Calculated properties

| Formula | Space group | System | Functional | Remark | Result |
|---|---|---|---|---|---|
| gaseous TaClBr2 | - | name: dibromochlorotantalum | binary-encounter-Bethe (BEB) theory on Hartree-Fock orbitals with an ωB97M-V threshold | not checked against measurements; Hartree-Fock's electronic state may differ from DFT's; a ground state's spin is unsure | electron-impact TICS at 8 eV 0.0362 Å²; electron-impact TICS at 10 eV 0.272 Å²; electron-impact TICS at 12 eV 0.660 Å²; electron-impact TICS at 15 eV 2.78 Å²; electron-impact TICS at 20 eV 6.79 Å²; electron-impact TICS at 30 eV 11.4 Å² |
| SF6/Si(100) adsorption system, bare p(2×2) substrate with buckled dimers | - | molecular adsorbate, areal density 0.85 nm⁻² | r2SCAN+rVV10 | at best metastable, as a reacted form is lower in r2SCAN+rVV10 | slab deformation energy 0.00 eV; adsorbate distortion energy 0.00 eV; adsorbate-surface interaction energy relative to the deformed fragments -0.26 eV; E_ads,nl (nonlocal dispersion part of the adsorption energy) -0.20 eV |
| monoclinic HfO2 | P21/c | defect pair of the F interstitial and substitutional C on the O site, charge 0, spin 1/2, on the O site with 3 Hf at a mean 2.08 Å, about C1 symmetry, nucleus: C with 1 O at 1.44 Å and 3 Hf at 2.21 to 2.53 Å, part of the defect and with the most spin | DD-PBE0 on HSE06 geometries | a lower, rearranged state exists | ¹³C isotropic hyperfine parameter a_iso 63.2 MHz; dipolar ¹³C hyperfine coupling constant T (A∥ = a_iso + 2T) 63.1 MHz; spin-up minus spin-down electron count in the atom's Voronoi cell 0.676 electrons |
| 4H-SiC | P63mc | substitutional S on the Si site, charge-state-specific ground-state geometry | HSE06 | not checked against measurements | lowest principal value of the elastic dipole tensor for q = +2, EF = E_VBM (positive = expansive) -10.8 eV; middle eigenvalue of the elastic dipole tensor, charge state +2, EF at the valence band maximum (positive for lattice expansion) -1.9 eV; maximum principal elastic dipole, charge +2, EF − E_VBM = 0 (positive for expansion) -1.9 eV |
| SrPtGe3 | I4mm | r2SCAN lattice parameters and atomic positions | r2SCAN + spin-orbit coupling + Boltzmann transport with a constant relaxation time | the same calculation in r2SCAN missed its lab check on Hall coefficients for a constant mean free path | ordinary low-field Hall coefficient RH for B ∥ a at 295 K (negative for electrons) 2.39 ×10⁻¹⁰ m³/C; ordinary Hall resistivity per unit field ρH/B at 295 K for weak B along c (negative for electron-like conduction) 4.59 ×10⁻¹⁰ m³/C; 295 K ordinary Hall coeff. (low field, avg. over directions, − for electrons, + for holes) 3.12 ×10⁻¹⁰ m³/C |
| [Ta(C4H3O6)(OH)3]⁻ in aqueous solution | - | distorted octahedral, singlet, ligand bound by 1 alcohol O and 2 carboxyl O, protonated at alcohol O; ligand, in any protonation state: L-tartrate | ωB97M-V/SMD//B3LYP-D4 with no outer waters | - | partial charge on Ta from IAO population analysis 1.99 e; intrinsic atomic orbital charge on the L-tartrate ligand -1.85 e; IAO charge per coordinated OH group (avg.) -0.38 e; maximum hydrogen IAO charge 0.421 e |
| H at the asymmetric 52.2° grain boundary (3 -4 0)/(2 -11 10) (Σ75) in bcc W | - | lowest arrangement found, 2.66 solute atoms per nm² | r2SCAN + Landauer transport | this method missed its lab check on pure metals' clean boundaries | solute-induced increase in specific grain boundary resistance 0.014 fΩ m²; area-specific resistance 1.64 fΩ m²; electron reflection coefficient R (mean), (3 -4 0) side incidence 57.0 %; electron reflection coefficient R (mean), (2 -11 10) side incidence 57.4 %; ballistic Landauer conductance per unit area 0.3490 ×10¹⁵ S/m² |
| In2O3 in the amorphous phase | - | O atom (neighbours In at 2.07 Å (which has 4 O), In at 2.11 Å (5 O), In at 2.16 Å (6 O); 2.58 Å from the defect) at an O vacancy (charge 0; the missing O was bonded to 3 In; nearest metals In at 1.7 Å, In at 2.1 Å, In at 2.3 Å, In at 3.3 Å and In at 4.0 Å), 1 eV smearing, energy calibration from the experimental ZnO peak position | LAK with a full core hole on r2SCAN geometries | such values missed their lab check; a learned potential made the glass; the structure isn't a minimum in HSE06; it may ionize in a larger cell | onset energy of the oxygen K-edge NEXAFS spectrum at the 0.25 Mb level 530.85 eV; spectral centroid Ec of the oxygen K-edge absorption in the range 528 to 548 eV 538.02 eV; O K-edge XANES peak energy (peak 1 of 2) 532.6 eV; O K-edge photoabsorption peak location (no. 2 of 2) 537.8 eV |